DFT results

According to PBE0-D3(BJ)/SMD//B3LYP-D4, Si-Si scission by OH⁻(aq) (Si model cluster: Si(SiH₃)(OH)₂-SiH₃) (3 added explicit waters, c(etchant) = 1 mol/L, along the associative path) (remark: this method missed its lab check) has a Gibbs energy of activation at 25 °C taken as the largest increase from the reactants or any preceding minimum of 53.4 kJ mol⁻¹ and a lg(k/s⁻¹) per bond from Eyring theory at 25 °C and c(etchant) = 1 mol/L of 3.4.
According to DFT-r2SCAN, Co at the Σ7 (321)[-111] symmetric tilt grain boundary in bcc W (substituting for W 2.1 Å from the boundary plane, one solute atom per 0.94 nm²) (remark: this method missed its lab check) has an E_seg relative to a substitutional site in bulk W (negative if bound) of -0.41 eV.
According to HSE06 (partly with r²SCAN force constants) + T-matrix and Boltzmann transport, Ga-site Pb in gallium nitride (1×10²⁰ cm⁻³ of defects in the +1 charge state, neglecting phonon-carrier scattering) (remark: the same calculation in r2SCAN missed its lab check on dopants that give free carriers; from a small supercell, whose images affect the defect strongly) has an average defect scattering rate of 1 THz phonons from mass contrast alone of 0.20 ns⁻¹, an average defect scattering rate of 1.5 THz phonons from mass contrast alone of 1.3 ns⁻¹, an average defect scattering rate of 2 THz phonons from mass contrast alone of 6.0 ns⁻¹, an average defect scattering rate of 3 THz phonons from mass contrast alone of 130 ns⁻¹, an average defect scattering rate of 4 THz phonons from mass contrast alone of 78 ns⁻¹ and an average defect scattering rate of 6 THz phonons from mass contrast alone of 35 ns⁻¹.
According to ωB97M-V//PBE0-D3(BJ), gaseous [NiBr2]2 (remark: spin-contaminated; a ground state's spin is unsure) has an energy of the quintet relative to the singlet of 1.7 kJ/mol.
According to r²SCAN+rVV10, indium-doped wurtzite Al₀.₇₅Sc₀.₂₅N (16.7% of cation sites) (zero stress, one Al₂₈Sc₁₂In₈N₄₈ special quasirandom structure (SQS), single-domain) (remark: this method missed its lab check) has a d33 piezoelectric coefficient of 13.1 pm/V, a d31 piezoelectric coefficient of -5.2 pm/V, a d15 piezoelectric coefficient of -3.6 pm/V and a substrate-clamped piezoelectric response d33,f along c of 7.89 pm/V.
According to B2GP-PLYP-D3(BJ)//ωB97X-D3(BJ), dissociative ionization of gas-phase MoH(CO)₂ by electron impact to give Mo(CO)₂⁺ + H + 2e⁻ (remark: not checked against measurements) has a 0 K thermochemical limit for the reaction of 9.85 eV.
At the DFT-r2SCAN level, an O atom (neighbours Zn at 1.98 Å (which has 5 O), Zn at 2.12 Å (4 O), In at 2.14 Å (6 O), In at 2.23 Å (5 O); 3.48 Å from the defect) at an O vacancy holding one H (charge +1; as H on metal; the missing O was bonded to 2 In and 1 Zn; nearest metals In at 1.8 Å, Zn at 1.9 Å, In at 2.1 Å, In at 3.3 Å and Zn at 3.4 Å) in amorphous oxide with a metal composition of In:Ga:Zn = 3:1:1 (remark: such values missed their lab check; a learned potential made the glass; includes a lasting rearrangement of the glass) shows a ¹⁷O QCC (C_Q) of 2.40 MHz and an asymmetry parameter η of the electric field gradient tensor of 0.74.
At the r²SCAN+rVV10 level, the reaction As (adatom) + Si (top layer) → As (top layer) + Si (adatom) (incorporation of an adatom) on clean Si(001)-2×1 with +3.0% in-plane biaxial strain (2.51 nm² supercell) (remark: not checked against measurements; a bare dimer is flat rather than buckled in some state; on this stretched face a flat dimer may be lower) shows an incorporation energy (negative if favorable) of -0.33 eV.